First-principles data

DD-PBE0 on HSE06 geometries run on rutile SnO2 (space group P4_2/mnm), Fe substitutional on Sn, charge +1, spin 3/2, about D2h symmetry, nucleus: O with 1 Fe at 1.90 Å and 2 Sn at 2.12 to 2.15 Å, 1.9 Å from the atom with the most spin, mean of 4 alike (remark: the ground state is unsure) finished: ¹⁷O isotropic hyperfine coupling constant = -5.52 MHz, axial component of the ¹⁷O hyperfine tensor, (A∥ − A_iso)/2 = 6.27 MHz, ¹⁷O nuclear quadrupole coupling e²Qq/h = 7.61 MHz, net unpaired spin inside the atomic Voronoi polyhedron = -0.008 electrons
PBE0-D3(BJ)//ωB97X-D3(BJ) run on dissociative ionization of gaseous ReOCl into ReO + Cl⁺ + 2 e⁻ by electron impact (remark: not checked against measurements; a ground state's spin is unsure; lacks the spin-orbit correction) finished: thermodynamic threshold (T = 0 K) = 17.66 eV
transition-state theory with Eckart tunneling on r2SCAN-D4//ωB97X-D3(BJ) run on gas-phase reaction SiCl(CH3)3 + Si(OSiH3)3 → Si(CH3)3 + SiCl(OSiH3)3, second reactant: a molecular model of an E′ centre, which is a threefold Si with an unpaired electron; surface modeled: silica (remark: not checked against measurements) finished: common logarithm of the high-pressure limiting rate coefficient in cm³ molecule⁻¹ s⁻¹ at 100 °C = -24.8, common logarithm of the high-pressure limiting rate coefficient in cm³ molecule⁻¹ s⁻¹ at 200 °C = -23.0, common logarithm of the high-pressure limiting rate coefficient in cm³ molecule⁻¹ s⁻¹ at 300 °C = -21.8, common logarithm of the high-pressure limiting rate coefficient in cm³ molecule⁻¹ s⁻¹ at 400 °C = -20.9
r2SCAN on r2SCAN+rVV10 geometries run on a-SiCN:H with 21 at.% H (modeled as Si46N32C26H28), one Kr atom, most favorable site in one cell, center to nearest glass atom 2.08 Å before insertion, shortest contact after insertion 2.63 Å for Kr–H (remark: not checked against measurements; the glass is a bond-switching model; bonds of the glass change) finished: dissolution energy (referenced to the free gas, negative if favorable) = 0.18 eV
r2SCAN+rVV10 run on polar orthorhombic (Pca21) ZrO2 with Lu on 6.25% of the cation sites and compensating vacancies on 1.56% of the O sites, stress-free, one quasi-random Zr30Lu2O63 cell finished: effective CN of Lu = 6.3, mean interatomic distance from Lu to its bonded neighbors = 2.219 angstrom, effective CN of Zr = 6.7, mean interatomic distance from Zr to its bonded neighbors = 2.144 angstrom, effective CN of O = 3.4, mean interatomic distance from O to its bonded neighbors = 2.146 angstrom
ωB97M-V//ωB97X-D3(BJ) run on bond cleavage in isolated TaCl2(OH)⁻ giving TaCl2 + OH⁻ (remark: not checked against measurements; a ground state's spin is unsure) finished: energy change on dissociation at 0 K = 4.74 eV
DD-r2SCAN run on diamond cubic Si (space group Fd-3m), interstitial Ti, in its lowest form at each charge finished: (+/0) defect level above the top of the valence band = 0.98 eV, ∂(ε(+1/0) − E_VBM)/∂P = -20 meV/GPa, pressure coefficient of the energy separation from the (+1/0) level up to the CBM = 3 meV/GPa; vs experiment: Si (Fd-3m): defect level above the valence band 0.89 eV (for Ti, donor (0/+), interstitial)
DD-RSH-CAM run on 3C-SiC (space group F-43m), interstitial P (remark: a lower state may be missing; this method missed its lab check) finished: (+/0) defect level above the top of the valence band = 1.95 eV, (+/0) defect level below the bottom of the conduction band = 0.50 eV
ωB97M-V//ωB97X-D3(BJ) run on gaseous WF4(OSiMe3), name: tetrafluoro(trimethylsiloxo)tungsten (remark: not checked against measurements; a ground state's spin is unsure) finished: EA_ad = 1.81 eV
LAK on r2SCAN geometries run on amorphous GaZnO_x (Ga/Zn = 1/1), Ga atom (bonded to 4 O; 2.68 Å from the defect) at an O vacancy holding one H (charge +1; as H on metal; the missing O was bonded to 3 Ga; nearest metals Ga at 1.7 Å, Ga at 2.0 Å, Ga at 2.7 Å, Zn at 3.2 Å and Zn at 3.2 Å) (remark: such values missed their lab check; a learned potential made the glass) finished: quadrupole interaction constant C_Q of the ⁷¹Ga nucleus = 20.6 MHz
optB88-vdW//rev-vdW-DF2 run on splitting of chemisorbed WOF4 into adsorbed WF4 and an oxygen adatom on Si-terminated WSi2(112) with the tetragonal structure (remark: this method puts whole depositions too far uphill; the surface itself rearranges) finished: reaction energy at infinite separation of the adsorbed species = -0.54 eV
DFT (PBEsol) run on layered hexagonal (held flat) GaN with Er on 50% of the cation sites, stress-free, one quasi-random Ga24Er24N48 cell (remark: not checked against measurements) finished: energy relative to the wurtzite phase = 124.6 meV per formula unit
LAK on r2SCAN geometries run on SnO2:Pb (P42/mnm, 4.17% of the Sn sublattice, [Pb] = 1.1×10²¹ cm⁻³), without spin-orbit coupling, periodic arrangement of neutral dopant atoms, undoped bulk r2SCAN cell dimensions (remark: not checked against measurements) finished: rms electron–impurity matrix element times supercell volume at momentum transfer 0.65 Å⁻¹, 1.50 eV from the band edge = 210 eV Å³
r2SCAN+rVV10 run on clean InP(110) surface, etch step *InF + F2(g) → *InF-F + F (on 1 P) (F2 splitting its F-F bond; once the site has reacted with 1 F2), 1.47 nm² surface cell (remark: the saddle covers only a later part of the step) finished: QTAIM charge of the reacting In atom in the transition state = 1.29 e, QTAIM charge of the reacting P atom in the transition state = 0.25 e
ωB97M-V//ωB97X-D3(BJ) run on gas-phase EI fragmentation CF2Br2 + e⁻ → [CF2Br]⁺ + Br + 2e⁻ finished: thermodynamic threshold (T = 0 K) = 10.97 eV
r2SCAN-D4//PBE0-D3(BJ) run on gas-phase reaction [Cu(triaz)]2 → 2 Cu(triaz), triaz: 1,3-diisopropyltriazenido (remark: not checked against measurements; the functionals disagree widely) finished: reaction enthalpy for dissociation at 298 K = 464.4 kJ/mol
ωB97M-V//ωB97X-D3(BJ) run on reaction C2H5I(g) + e⁻ → CH2I(g) + CH3⁺(g) + 2e⁻, parent molecule: iodoethane finished: thermodynamic threshold (T = 0 K) = 13.56 eV
r2SCAN+rVV10 run on single nickel adatom on suspended monolayer PtS2 (1T polytype) without defects (remark: this method missed its lab check; may not be converged) finished: saddle-point energy for passing through, measured from the free-atom limit = -0.73 eV, E_f of the penetration transition state (μ_Ni = bulk Ni) = 4.12 eV
ωB97M-V//ωB97X-D3(BJ) run on electron-induced dipolar dissociation of gaseous RuOCl3 into O⁻ and RuCl3⁺ (remark: not checked against measurements) finished: thermodynamic threshold (T = 0 K) = 12.13 eV
r2SCAN-D4//PBE0-D3(BJ) run on gas-phase reaction Rh(thd)(cod) → Rh(cod) + thd, cod: 1,5-cyclooctadiene, thd: 2,2,6,6-tetramethyl-3,5-heptanedionato (remark: not checked against measurements) finished: bond dissociation enthalpy at 298 K = 438.5 kJ/mol
DFT (PBEsol) run on O on N's site in a stack of monoclinic ZrO2(010) between TiN(001) electrodes, in the electrode's outer plane at interface 1, at a site bonded to 5 Ti, 9.2×10¹³ per cm² (remark: one site in one model; the oxide holds a little charge at the Fermi level; only its sign was checked against measurements) finished: shift in electron barrier height (positive if the EWF increases) = -0.06 eV
HSE06+rVV10 on r2SCAN+rVV10 geometries run on one Pb atom on substrate-free monolayer 1H-WSe2 with one vacant W site, adsorbed from above, 80-atom sheet supercell finished: highest occupied level relative to vacuum on the atom side = -4.97 eV, ε_LUMO relative to E_vac on the atom's side = -4.21 eV
transition-state theory with Eckart tunneling on PBE0-D3(BJ)//ωB97X-D3(BJ) run on the gas-phase ligand exchange Ir(acac)(CO)2 + Al(CH3)2Cl → IrCl(CO)2 + Al(acac)(CH3)2, acac: acetylacetonate (remark: not checked against measurements; overstated, as the saddle lies below the reactants) finished: common logarithm of the high-pressure limiting rate coefficient in cm³ molecule⁻¹ s⁻¹ at 100 °C = -10.3, common logarithm of the high-pressure limiting rate coefficient in cm³ molecule⁻¹ s⁻¹ at 200 °C = -11.4, common logarithm of the high-pressure limiting rate coefficient in cm³ molecule⁻¹ s⁻¹ at 300 °C = -12.1, common logarithm of the high-pressure limiting rate coefficient in cm³ molecule⁻¹ s⁻¹ at 400 °C = -12.6
r2SCAN+rVV10 run on clean Mo(110) surface, MoO2Cl2 adsorbed on a full inhibitor layer of butyl(dimethylamino)dimethylsilane (bound by SiMe2(nBu)(NMe2) → SiC8H20N* + ½ H2; 2.0 per nm²), 1.54 nm² supercell (remark: not checked against measurements; the adsorbed precursor is ionized, so this holds only at about one per cell) finished: molecular ΔE_ads (negative for binding) = -1.21 eV